DFT results

Crystal, Symmetry, System, Theory, Remark, Result
hexagonal SnTaSe2, P63/mmc, -, rev-vdW-DF2, -, energy of formation -0.6 eV/atom
monoclinic KNaCaSiS4, Cc, -, Boltzmann equation in r2SCAN, -, "share of the lattice thermal conductivity that is tunnelling between modes at 300 K by the Boltzmann equation in r2SCAN 15.01 %; ratio of the best direction's lattice thermal conductivity to the worst's at 300 K by the Boltzmann equation in r2SCAN 1.55; lattice thermal conductivity in its worst direction at 300 K by the Boltzmann equation in r2SCAN 1.20 W/(m K); mean width of the phonons, as a share of their frequency, at 300 K by the Boltzmann equation in r2SCAN 2.19 %; mean lattice thermal conductivity in r2SCAN at 300 K 1.52 W/(m K)"
monoclinic CaCuPt2O6, C2/m, -, Boltzmann equation in r2SCAN+U, without scattering by spins, ratio of the best direction's lattice thermal conductivity to the worst's at 300 K by the Boltzmann equation in r2SCAN+U 4.33; lattice thermal conductivity in its worst direction at 300 K by the Boltzmann equation in r2SCAN+U 9.33 W/(m K); mean lattice thermal conductivity in r2SCAN+U at 300 K 22.4 W/(m K)
BaThTe3, Pnma, (101) surface, r2SCAN meta-GGA, -, ionization energy 5.4 eV
triclinic Ga4O3(AsO4)2, P1, -, r2SCAN+D4, -, volume 14 Å³/atom
Li2MgSe2, R3m, "bands: hse06, direction: fastest, kelvin: 300, field: 100, length: 50", ensemble Monte Carlo (on r2SCAN's valleys corrected by HSE06), -, electron mobility along the field by Monte Carlo 240 cm²/(V s)
tetragonal LiGaGeO4(100) slab, P4122, -, r2SCAN meta-GGA, -, surface energy 1.5 J/m2
HgAs2, P63/mmc, -, optB86b-vdW, with spin-orbit coupling, energy above competing phases 55 meV/atom
monoclinic CuB3SeS3, C2/m, -, r2SCAN meta-GGA, -, density 3.76 g/cm³
sulvanite-type Cu3TaTe4, -, -, an optimally tuned hybrid with spin-orbit coupling, -, computed band gap 1.8 eV
monoclinic Bi10Mo3O24, C2, -, "r2SCAN with the gap of HSE06, with independent particles", -, film's extinction coefficient k at 248 nm 0.59; film's refractive index n at 248 nm 2.95
trigonal NdTiNbO6, P3, -, DFT (PBEsol), -, "energy to lift an f electron into the empty bands, in the Hubbard-I limit 6.7 eV"